Calculated properties

Task: estimate the r2SCAN+D3(BJ) result for GeSiC2 in P-6m2 (+1.5% uniaxial strain along [1-100], other dimensions held).
Answer: energy relative to the unstrained structure 5.056 meV/atom and applied uniaxial stress (σ > 0 for tension) 7.258 GPa